* SiS2 (Pa-3): r2SCAN+D3(BJ) energy relative to the P6322 structure 194.4 meV/atom